First-principles data

| compound | space group | theory | remark | effective mass of electrons [m0] |
|---|---|---|---|---|
| ZnCd$_5$S$_4$Te$_2$ | No. 1 | r²SCAN | - | 0.13 |
| PbGa$_2$Te$_4$ | No. 66 | GGA-PBEsol | - | 0.24 |
| Mg$_2$BeHg$_3$Te$_6$ | No. 156 | TASK | - | 0.09 |
| Y$_3$H$_3$I$_2$ClBr$_3$ | No. 8 | rVV10 | doubtful | 0.96 |
| Ba2CaSnSeS3 | Pm | r²SCAN | - | 0.47 |
| Be2Ge2P3Sb | C2 | PBEsol+D3(BJ) | - | 0.32 |
| FrK$_2$I$_2$Cl | No. 8 | r²SCAN | - | 0.38 |
| Sr$_2$ZnO$_3$ | No. 71 | MS-PBEl | - | 0.40 |
| Rb$_2$PoBr$_6$ | No. 87 | GGA-PBEsol | - | 0.53 |
| LiNbRhTl | No. 216 | GGA-PBEsol | - | 0.34 |
| K$_2$CuGaF$_6$ | No. 12 | TASK | - | 1.03 |
| Al$_2$SnS | No. 122 | DFT-LDA | - | 0.29 |